Calculations on orthorhombic Mn₂AlSi₃B₂₄ in No. 31 with r2SCAN yield a maximum local magnetic moment of 3.95 Bohr magnetons, a volume magnetization μ0M of 0.00 T and an energy by which FM order is favored over the best competing order of -25 meV per magnetic atom.
With diffusion Monte Carlo on cohesion (with LDA's fixed nodes, against r2SCAN), we obtain for K2NiF4-type Ba₂ZrO₄ a DMC correction to the cohesive energy of -0.01 eV per atom.
With r2SCAN+U, we obtain for monoclinic BaCoInO₄ in No. 4 a maximum local magnetic moment of 2.85 Bohr magnetons, a volume magnetization μ0M of 0.00 T and an energy by which FM order is favored over the best competing order of -164 meV per magnetic atom.
With r2SCAN, we obtain for TiMo3B8 in R3m a net magnetization of 0.00 μ_B/atom.